Compound	Symmetry	System	Theory	Remark	Result
Rh₂Si	Pnma	Co2Si-type structure, axes b < a < c, in tension along [100], other stresses relaxed	DFT (PBEsol)	-	true tensile stress (at 23.8% tensile strain) 14.0 GPa; true tensile stress (at 24.4% tensile strain) 13.9 GPa; true tensile stress (at 25% tensile strain) 13.6 GPa
CH₃N(CH)CH₂ on the Al-terminated (101̄1) surface of Ni₂Al₃	-	-	RPBE//rev-vdW-DF2	the same calculation in rev-vdW-DF2 missed its lab check	formation energy (against CH4(g), NH3(g) and H2(g)) 3.50 eV
the gas-phase ligand exchange WBr5 + SiH2Cl2 → WHBr4 + SiHBrCl2	-	-	ωB97M-V//ωB97X-D3(BJ)	-	Eckart tunneling factor at the highest transition state (100 °C) 1; Eckart tunneling factor at the highest transition state (200 °C) 1; Eckart tunneling factor at the highest transition state (300 °C) 1; Eckart tunneling factor at the highest transition state (400 °C) 1
bare InP(110)	-	F atom (in F3S, which has no bond to the surface; bonded to S; F-S 1.58 Å; one of 2 alike) of reacted SF6 (split into F3S (with no bond to the surface), 2 × F (on In) and F (on P)), coverage 0.68 per nm²	r2SCAN ΔSCF on r2SCAN+rVV10 geometries	not checked against measurements; other products may be lower	initial-state part of the F 1s shift (relative to F bonded to S in gaseous SF6) 0.25 eV
gaseous MnCp(CO)2(PF3)⁺	-	doublet, cation of: dicarbonyl(cyclopentadienyl)(trifluorophosphine)manganese	ωB97X-D3(BJ)	-	zero-point energy 3.124 eV
4H-SiC (space group P6₃mc) with 0.781% of the Si atoms replaced by N (3.8×10²⁰ cm⁻³)	-	periodic array of neutral dopants, site beside 4 C (quasi-cubic), at the undoped r2SCAN lattice, site symmetry m, no spin-orbit coupling	LAK on r2SCAN geometries	not checked against measurements; another form is close in energy, and other methods may prefer it	calculated mean energy of the majority-spin N p level in the gap (above the valence band edge) 1.06 eV; calculated bottom of the majority-spin N p level in the gap (above the valence band edge) 0.94 eV; calculated top of the majority-spin N p level in the gap (above the valence band edge) 1.12 eV; filling of the majority-spin N p level in the gap 100 %; share on N of the majority-spin N p level in the gap 35 %
a shorted capacitor of tetragonal (P42/nmc) Hf0.5Zr0.5O2 (100) between O-ended IrO2(100) electrodes	-	8 cation planes thick, ordered alloy, clamped to the polar phase's lattice, pseudocubic indices, fourfold axis in the plane along the polar phase's long axis, rutile IrO2 strained to fit the film, abrupt single-domain model, at the wider of its two interfaces	r2SCAN+rVV10	not checked against measurements; an electrode reconstructed; the film reconstructed here	distance from the film's outermost cations to the electrode's first plane 1.67 Å; buckling of the electrode's first plane 0.36 Å; Bader charge of the nearer half of the electrode -1.27 e/nm²; mean Bader charge of the film's outermost O -1.13 e; greatest height of the film's O beyond its outermost cations 1.15 Å
amorphous multicomponent oxide with In, Ga and Zn cations in a mole ratio of 4:1:1	-	Zn atom (bonded to 4 O; 2.28 Å from the defect) at interstitial H (charge -1; as a hydroxyl; nearest metals Zn at 2.3 Å, In at 2.6 Å, In at 2.6 Å, Zn at 2.9 Å and In at 3.0 Å)	HSE06 on r2SCAN geometries	such values missed their lab check; a learned potential made the glass; it may ionize in a larger cell; metals trap two of the electrons, and in HSE06 such forms are almost never as stable as charge +1; the sign means little, as η is near 1	quadrupole coupling C_Q of ⁶⁷Zn 21.0 MHz
Si-site vacancy close to the SiO₂/Si₀.₅Ge₀.₅(001) interface with relaxed Si₀.₅Ge₀.₅	-	1.8 Å into the Si0.5Ge0.5 from interface 2, at a site bonded to 1 Ge + 1 O + 2 Si	hybrid DFT (HSE06)	one site in one model; one charge is only metastable; the defect moves or rebonds away from this site; includes a wider rearrangement of the stack; this method missed its lab check	vertical level above valence band of Si0.5Ge0.5 (charge +2 to +1) -0.08 eV; relaxation energy after the vertical transition (charge +2 to +1) 0.24 eV; mass-weighted displacement ΔQ between the charge states (+2/+1) 3.6 amu^½ Å
TiN(100) (clean surface)	-	C atom (in C2H5Zn; bonded to 3 H and C) of the adsorbed product of the step ZnEt2 → ZnEt* + Et*, coverage 0.86 per nm²	RPBE ΔSCF on r2SCAN+rVV10 geometries	its lab check passed, but had no case like this; the product may have lower forms	core-level C 1s binding energy (from the Fermi level, calibrated to one measured line) 285.38 eV
gaseous Ta(NEt)F3	-	name: (ethylimido)trifluorotantalum	binary-encounter-Bethe (BEB) theory on G0W0 levels//ωB97X-D3(BJ)	not checked against measurements	total electron-impact ionization cross section at 100 eV 15.2 Å²; total electron-impact ionization cross section at 200 eV 12.9 Å²; total electron-impact ionization cross section at 500 eV 8.07 Å²; total electron-impact ionization cross section at 1000 eV 5.02 Å²
cubic diamond (C)	-	Na_C, charge -2, spin 1/2, about C3v symmetry, nucleus: C with 3 C at 1.47 Å and 1 Na at 1.86 Å, with the most spin	hybrid DFT (HSE06)	-	isotropic ¹³C hyperfine coupling a 94.5 MHz; axial ¹³C hyperfine coupling b (A∥ = a + 2b) 75.5 MHz; net spin on the atom (in its Voronoi cell) 0.600 electrons; net s spin on the atom (in its PAW sphere) 0.027 electrons; net p spin on the atom (in its PAW sphere) 0.408 electrons
hydroxylated α-cristobalite SiO₂(101) (single silanols, 4.9 OH/nm²)	-	band of the bend of OH bonded to Si (the higher in wavenumber of 2 such; one mode per cell) at the reacting site before the step In-O-H* + HfCl4 → In-O-HfCl3* + HCl (earlier: InMe3 binds at O-H and loses Me as CH4, then H2O replaces the grafted group's Me with OH, releasing CH4 (twice)), 1.6 nm² cell	DFT (PBEsol)	such values missed their lab check in r2SCAN+rVV10	harmonic wavenumber 1051 cm-1
atomic Cl adsorbed on Al-terminated θ-CuAl2(001) precovered with 5.5 Cu per nm²	-	1.46 nm² cell	optB88-vdW//rev-vdW-DF2	the same calculation in rev-vdW-DF2 missed its lab check on clean surfaces; the layer has a lower arrangement that the search missed	adsorption energy (negative if bound) -3.99 eV; change in adsorption energy from the clean surface (positive if weaker) -0.06 eV
clean AlAs(110)	-	neutral Ga atom on Al's site, 1.36 nm² cell	r2SCAN+rVV10	this method missed its lab check	segregation energy from the sixth atomic layer to the top atomic layer (negative if favourable) -0.20 eV; segregation energy from the sixth atomic layer to the second atomic layer (negative if favourable) 0.03 eV; segregation energy from the sixth atomic layer to the third atomic layer (negative if favourable) -0.01 eV; segregation energy from the sixth atomic layer to the fourth atomic layer (negative if favourable) 0.00 eV
single W atom adsorbed on Pd(100)	-	-	DFT (PBEsol)	the same calculation in r2SCAN+rVV10 missed its lab check on barriers; the adatom is metastable, as it's lower once it enters or rearranges the surface	hopping diffusion barrier in the easiest direction 2.452 eV; barrier for exchange with a surface atom 0.065 eV